crystal	symmetry	functional	result
CsLiUI6	P-31c	r²SCAN+U	minimum Li–I interatomic distance 3.03 Å; minimum U–I interatomic distance 3.03 Å; minimum Cs–I interatomic distance 3.87 Å
NaLiCu<sub>2</sub>Cl<sub>4</sub>	I-42m	r2SCAN	minimum Cu–Cl interatomic distance 2.34 Å; minimum Li–Cl interatomic distance 2.35 Å; minimum Na–Cl interatomic distance 2.63 Å
Cu2MnGaTe4	I-42m	r²SCAN+rVV10	minimum Cu–Te interatomic distance 2.55 Å; minimum Ga–Te interatomic distance 2.63 Å; minimum Mn–Te interatomic distance 2.67 Å
MgIn4Bi2	Cmmm	r²SCAN+rVV10	minimum Mg–Bi interatomic distance 3.09 Å; first-neighbor distance r(In–In) 3.10 Å
La2CoP	Amm2	r2SCAN	minimum Co–P interatomic distance 2.51 Å; minimum La–P interatomic distance 3.04 Å; minimum La–Co interatomic distance 3.05 Å
BiRhSe	P2<sub>1</sub>/c	r2SCAN	minimum Rh–Se interatomic distance 2.52 Å; minimum Bi–Rh interatomic distance 2.68 Å
Ti<sub>4</sub>AlGe<sub>7</sub>	I-4m2	r2SCAN	first-neighbor distance r(Ge–Ge) 2.58 Å; minimum Al–Ge interatomic distance 2.59 Å; minimum Ti–Ge interatomic distance 2.63 Å
La<sub>6</sub>Sn<sub>2</sub>BiSe<sub>3</sub>	C2/m	r²SCAN+rVV10	minimum La–Se interatomic distance 3.12 Å; minimum La–Sn interatomic distance 3.17 Å; minimum La–Bi interatomic distance 3.24 Å
CaMgSi	P21/m	r2SCAN	minimum Mg–Si interatomic distance 2.74 Å; minimum Ca–Si interatomic distance 3.05 Å
BaCaMg2Ge2	P-3m1	r2SCAN	minimum Mg–Ge interatomic distance 2.74 Å; minimum Ca–Mg interatomic distance 3.09 Å; minimum Ba–Ge interatomic distance 3.60 Å
Ca<sub>5</sub>IrAu<sub>2</sub>	Pbam	r2SCAN	minimum Ca–Ir interatomic distance 2.77 Å; minimum Ca–Au interatomic distance 3.08 Å
Pb7Sb8S19	C2/c	r²SCAN+rVV10	minimum Sb–S interatomic distance 2.42 Å; minimum Pb–S interatomic distance 2.77 Å
Mg<sub>14</sub>HfCu	Amm2	r2SCAN	minimum Mg–Cu interatomic distance 2.88 Å; first-neighbor distance r(Mg–Mg) 2.94 Å; minimum Mg–Hf interatomic distance 3.03 Å
CaMg4In15	P4/mmm	r2SCAN	minimum Mg–In interatomic distance 3.21 Å; first-neighbor distance r(In–In) 3.22 Å; minimum Ca–In interatomic distance 3.27 Å
Rb<sub>2</sub>Ni<sub>2</sub>PtS<sub>4</sub>	Fmmm	r2SCAN	minimum Ni–S interatomic distance 2.22 Å; minimum Pt–S interatomic distance 2.34 Å; minimum Rb–S interatomic distance 3.50 Å
Y<sub>2</sub>Fe<sub>3</sub>Ir<sub>2</sub>B<sub>4</sub>	Fmmm	r2SCAN	minimum Fe–B interatomic distance 2.05 Å; minimum Ir–B interatomic distance 2.12 Å; minimum Y–B interatomic distance 2.93 Å
Ta<sub>6</sub>VFe	I4/mmm	r2SCAN	minimum Ta–Fe interatomic distance 2.73 Å; minimum Ta–V interatomic distance 2.73 Å; first-neighbor distance r(Ta–Ta) 2.82 Å
Hf<sub>3</sub>TiP<sub>4</sub>	P3m1	r2SCAN	minimum Ti–P interatomic distance 2.45 Å; minimum Hf–P interatomic distance 2.55 Å
Rb<sub>2</sub>Np(PO<sub>4</sub>)<sub>2</sub>	P-3	r2SCAN	minimum P–O interatomic distance 1.51 Å; minimum Np–O interatomic distance 2.24 Å; minimum Rb–O interatomic distance 2.81 Å
La<sub>2</sub>NiRh<sub>2</sub>	Cmce	r2SCAN	minimum Ni–Rh interatomic distance 2.55 Å; minimum La–Rh interatomic distance 2.94 Å
Fr<sub>2</sub>RbFeF<sub>6</sub>	Fm-3m	r²SCAN+U	minimum Fe–F interatomic distance 1.95 Å; minimum Rb–F interatomic distance 2.70 Å; minimum Fr–F interatomic distance 3.31 Å
Cs<sub>3</sub>ZnCl<sub>5</sub>	I4/mcm	r²SCAN+rVV10	minimum Zn–Cl interatomic distance 2.26 Å; minimum Cs–Cl interatomic distance 3.40 Å
Ca<sub>2</sub>PdSn<sub>8</sub>	P4/mmm	r2SCAN	minimum Pd–Sn interatomic distance 2.84 Å; first-neighbor distance r(Sn–Sn) 3.10 Å; minimum Ca–Sn interatomic distance 3.34 Å
PtGeSb	P2<sub>1</sub>/c	r2SCAN	minimum Pt–Ge interatomic distance 2.50 Å; minimum Ge–Sb interatomic distance 2.68 Å
BaCuIn<sub>3</sub>	I4mm	r2SCAN	minimum Cu–In interatomic distance 2.66 Å; minimum Ba–In interatomic distance 3.55 Å
NiAuGe<sub>2</sub>	P-3m1	r2SCAN	minimum Ni–Ge interatomic distance 2.41 Å; minimum Ni–Au interatomic distance 2.61 Å
Mg<sub>2</sub>Nb<sub>2</sub>Ir<sub>3</sub>	R-3m	r2SCAN	minimum Nb–Ir interatomic distance 2.61 Å; minimum Mg–Ir interatomic distance 2.80 Å
C<sub>10</sub>H<sub>10</sub>F<sub>6</sub>N<sub>2</sub>O<sub>4</sub>	P2<sub>1</sub>/c	r²SCAN+rVV10	minimum H–N interatomic distance 1.04 Å; minimum C–H interatomic distance 1.08 Å; minimum C–O interatomic distance 1.24 Å; minimum C–F interatomic distance 1.34 Å; first-neighbor distance r(C–C) 1.39 Å
MgAgAl<sub>3</sub>	P-1	r2SCAN	first-neighbor distance r(Al–Al) 2.62 Å; first-neighbor distance r(Ag–Ag) 2.67 Å; minimum Ag–Al interatomic distance 2.67 Å; minimum Mg–Al interatomic distance 2.97 Å
TbHoN<sub>2</sub>	R-3m	r2SCAN	minimum Ho–N interatomic distance 2.43 Å; minimum Tb–N interatomic distance 2.45 Å
Au6InGa2	C2/c	r2SCAN	minimum Au–Ga interatomic distance 2.58 Å; minimum Au–In interatomic distance 2.79 Å
LaCu4Ge2	Cmmm	r2SCAN	minimum Cu–Ge interatomic distance 2.42 Å; minimum La–Ge interatomic distance 3.24 Å